First-principles data

Calculations on the (0001) surface plane of Cu3TaTe3Se (R3m) (Ta-terminated, with 3 Te beneath, from the bulk band edges) with r²SCAN+rVV10 yield an ionization potential of 4.09 eV. Calculations on the (1-10) surface of C18H28Cl4N4O10S2Zn (P-1) (ending in H (out of CHS) over H (out of CH), H, C (out of CH), CH (out of COH), half a plane of H, N, H (out of CH), Cl, C (out of CH), half a plane of H, O (out of COH), H, Cl, O, H (out of CH), H, CH2, C (out of CH), CH, H, CS (out of CHS) and C2O2, from the bulk band edges) with HSE06 yield an ionization potential of 5.73 eV. Calculations on the (10-1) surface plane of RbMnF4·H2O (C2/c) (H-terminated, with HO beneath, from the bulk band edges) with r²SCAN+U yield an ionization potential of 6.45 eV. With HSE06, we obtain for the (110) surface plane of lithium metaarsenate (C2/c) (O-terminated, with Li beneath, from the bulk band edges) an ionization potential of 9.43 eV.